First-principles data

Crystal  Space group  System  Functional  Remark  Result  experiment
F4 Pb1 Sn1  C222₁  Al_{Sn}, substituted fraction x = 1/4  HSE06  doubtful  net magnetic moment of the simulation cell (spin only) 0.998 μ_B  -
cubic LuCu₅  -  Pd_{Cu} (16-fold site), substituted fraction x = 1/20  WC  -  DOS within ~0.4 eV of EF 0.487 states/eV per atom  -
Ge1 O8 Si1 Sn2  Cmmm  Vac_{Sn}⁰, periodic cell with 24 atoms  PBEsol  -  avg. 1NN radial relaxation around the defect (+ outward, − inward) 0.046 angstrom; maximum atomic displacement in the host lattice 0.198 angstrom  -
Ge1 Pb4 Se1 Te4  R3m  (11-20) slab, 6.6 Å slab  PET-OMat-S (machine-learned potential)  -  E_surf 0.33 J/m^2  -
SnGe4Te5  Cm  (010) surface, 8.4 Å film  HSEsol  -  calculated bandgap energy 0.87 eV  -
W3MoS8  P-6m2  -  r2SCAN+D3(BJ)  -  cell parameter a 3.169 angstrom; unit cell dimension c 24.75 angstrom  -
WMo2S3Se3  Cm  sheet, 1 layer  LDA  -  calculated min. direct gap 1.687 eV  -
ordered Si₀.₅Ge₀.₅  R-3m  P_{Ge} (next to 4 Ge), substituted fraction x = 1/16  GFN1-xTB (tight binding)  -  calculated maximum gap around the Fermi energy 0.214 eV; calculated energy of the lowest unoccupied state relative to the highest occupied state 0.000 eV  Si0.5Ge0.5 (alloy, amorphous): optical gap 1.43 eV (film, hydrogenated a-Si,Ge:H, about 50 at.% Ge, magnetron sputtered, Tauc plot)
Be1 Mn1 V1  Ama2  (010) slab, 7.7 Å slab  PBEsol  doubtful  ⟨dNN⟩ 2.237 angstrom; height difference between the highest and lowest nuclei in the film 6.493 angstrom; minimum atomic pair distance r_min 2.149 angstrom  -
Nb1 O5 V1  Pmc2₁  -  vdW-DF2  doubtful: it relaxed to a cell whose proportions differ from the given one's by over 8%  V/N 15.8 Å^3/atom  -
CoPtNi  P3m1  (11-20) surface, 6.5 Å film  PBEsol  -  ⟨dNN⟩ 2.399 angstrom; height difference between the highest and lowest nuclei in the film 5.311 angstrom; minimum atomic pair distance r_min 2.317 angstrom  -
Pb2Sn2SeS3  Fmm2  -  rev-vdW-DF2  doubtful: it includes the strain energy of another functional's geometry  ΔH_mix relative to PbSnS₂ (Pmm2) and PbSnSe₂ (Pmm2) 4.056 meV/atom  -
sphalerite ZnTe  -  (110) slab, 13.0 Å slab  PBEsol  -  ⟨dNN⟩ 2.594 angstrom; height difference between the highest and lowest nuclei in the film 11.13 angstrom; minimum atomic pair distance r_min 2.573 angstrom  -
Fe2Co2PtNi  Amm2  (010) surface, 7.3 Å film  PBEsol  -  E_vac − EF 4.82 eV  -
O2 Zr1  P4₂/nmc  (100) slab, 9.1 Å slab  PBE  -  E_vac − E_CBM 2.19 eV  O2 Zr1 (phase not stated): electron affinity 2.4 eV
ScAl2N3  P-3m1  O substituting for N (next to 1 Al and 4 Sc), 1 in 18  SevenNet-l3i5 (machine-learned potential)  -  substitutional energy -2.71 eV  -
theta-Al₂O₃  -  (001) slab, 16.3 Å slab  LDA  -  E_surf 1.90 J/m^2  Al2O3 (phase not stated): mean surface energy 0.905 J/m² (face)
Al2 In1 Sb3  P3m1  -  PBE  -  V/N 32.2 Å^3/atom  -
C1 Ge1 Sn2  R3m  (11-20) slab, 5.9 Å slab  PBEsol  -  E_vac − E_CBM 4.22 eV  -
CsCl-type MnHg  -  Vac_{Hg}⁰, periodic cell with 32 atoms  PBE  -  avg. 1NN radial relaxation around the defect (+ outward, − inward) -0.087 angstrom; maximum atomic displacement in the host lattice 0.088 angstrom  -
Cu1 Pt1  C2/m  (100) slab, 14.6 Å slab  MEAM (force field)  -  E_surf 1.89 J/m^2  -
Sr2CuO3  Immm  (010) surface, 5.9 Å film  PBEsol  -  E_vac − EF 3.41 eV  -
B20 MnSi  P2₁3  (001) slab, 9.0 Å slab  PBEsol  -  ⟨dNN⟩ 2.310 angstrom; height difference between the highest and lowest nuclei in the film 7.542 angstrom; minimum atomic pair distance r_min 2.273 angstrom  -
beta-Ge₃N₄  P6₃/m  (0001) slab, 6.2 Å slab  LDA  -  calculated min. direct gap 1.177 eV  -
simple cubic Ge  -  Bi_{Ge}, substituted fraction x = 1/32  r2SCAN  -  DOS within ~0.4 eV of EF 0.449 states/eV per atom  -
Hf1 O8 Si2 Zr1  I-4  -  r2SCAN  doubtful: it includes the strain energy of another functional's geometry  ΔEf -3.43 eV per atom  -
Hf1 S6 Se2 Sn3  -  2D sheet  rev-vdW-DF2  doubtful: it includes the strain energy of another functional's geometry  ΔEf -0.60 eV per atom  -
Li11 Mg1  P-6m2  Vac_{Li}⁰ (site 3 of 6), periodic cell with 48 atoms  PBE  -  DOS within ~0.4 eV of EF 0.455 states/eV per atom  -
S1 Te1 W1  P-3m1  2D sheet, 3 monolayers  HSE06@PBE  -  calculated min. direct gap 2.066 eV  -
Pb1 Se1 Sn1 Te1  R3m  (11-20) slab, 8.8 Å slab  HSE06@PBE  -  calculated bandgap energy 1.17 eV  -
Co1 Fe1  -  film, in (100) orientation,, thickness ~8 Å, Pt replacing the outermost Fe atoms  PBE  -  ⟨dNN⟩ 2.442 angstrom; geometric thickness (center to center of the outermost atoms) 7.420 angstrom; nearest-neighbour separation between a substitutional atom and the host film 2.537 angstrom  -
Hf1 O4 Sn1  Cmmm  N_{O} (next to 2 Hf and 1 Sn), biaxial ε∥ = -0.8% on (010) ≡ {110}_tet, 25% N  mBJ  -  net magnetic moment of the simulation cell (spin only) 1 μ_B; largest local magnetic moment (spin contribution) 0.594 μ_B  -